Compound  Space group  Method  Volume [Å³/atom]
FrFeF4  P4/mmm  r²SCAN+U  17.4
ordered LuGa0.5Al0.5O3  P2_1/c  r2SCAN  10.3
lithium protactinium oxide (LiPaO3)  R3c  r2SCAN  13.2
LuSBr  Pnma  r²SCANh  28.2
BaCoAlO4  Pm  r²SCAN+U  15.2
potassium barium iron oxide (KBaFe4O8)  R3  r2SCAN  14.9
Ta-Fe-Ru compound TaFeRu2  Fm-3m  r2SCAN  14.5
Al2 B2 C1  P6_3/mmc  r2SCAN  9.0